Computed values

AgGaS2 (AGS) in Amm2, #38
functional: r2SCAN
calculated electronic band gap: 0.00 eV
experiment: AgGaS2 (I-42d): band gap = 2.73 eV (direct)

ordered Ge0.375Si0.625 in P3m1, #156, biaxially strained by -1.5% in the (0001) plane
functional: WC
calculated electronic band gap: 0.21 eV

ordered Ga0.5Al0.5As in P3m1, #156
functional: HSE06@PBE
calculated electronic band gap: 1.75 eV

Zr3Si3N8 in R3, -1.2% biaxial strain in the (0001) plane
functional: HSE06@PBE
calculated electronic band gap: 3.86 eV